Simulation summary

PdRu3Zr2Si3 (No. 38) | HSE12s | computed band gap Eg: 0.00 eV
GaZr4Si, slab model of the (101) surface, ~8 Å thick, indexed on the ordered crystal's axes, outermost Ga replaced by Sn | HSE06 | computed band gap Eg: 0.00 eV
ZrRb2F6 (No. 164), S substituting for F (SF), substitution level 1/18 | r2SCAN+rVV10 (remark: doubtful: it includes the strain energy of another functional's geometry) | energy of substitution: 5.82 eV
Co4ScMgB4 (No. 123), neutral vacancy on the Mg sublattice (VMg), 40 atoms/cell | HISS | electronic density of states near the Fermi level (within about 0.4 eV): 0.216 states/eV per atom
Pd3Te(110) (No. 82), d_slab = 14.4 Å | PBEsol | electronic density of states near the Fermi level (within about 0.2 eV): 0.447 states/eV per atom
Sn3Cu8Sc (No. 156), neutral vacancy on the Cu sublattice (VCu) (site 3 of 4), vs. pure elements, 36 atoms/cell | r²SCAN | defect formation energy: 0.69 eV
MnCs2Br6(111) (No. 225), d_slab = 12.2 Å | PBEsol | computed band gap Eg: 0.84 eV
Al3Zn9Mo2 (No. 164) | r²SCAN | unit-cell parameter a: 5.428 angstrom | lattice parameter c: 8.699 angstrom
mohite (SnCu2S3), I substituting for S (IS) (site 3 of 3), substitution level 1/18 | PBE0 (remark: doubtful) | total spin moment per cell: 0.500 Bohr magnetons | largest atomic spin magnetic moment: 0.108 Bohr magnetons
AuCs2As (No. 63), neutral vacancy on the As sublattice (VAs), 32 atoms/cell | HSE06 (remark: doubtful: the moment doesn't fit the electron count, so bands are partly filled on this k-mesh) | computed maximum gap around the Fermi energy: 1.051 eV | computed occupied-unoccupied gap: 0.000 eV | total spin moment per cell: 0.750 Bohr magnetons | largest atomic spin magnetic moment: 0.033 Bohr magnetons
SnZnS3 (No. 148) | rev-vdW-DF2 | average volume per atom: 21.5 Å³ per atom
MnNaRb2O4(010) (No. 11), d_slab = 5.9 Å | HSEsol | net magnetic moment μ: 0.25 μB per atom